Computed values

Compound & Symmetry & Functional & States at the Fermi level [per eV per atom] \\
\hline
AgAu4Zn3 & I4/mmm, tetragonal & r2SCAN & 0.23 \\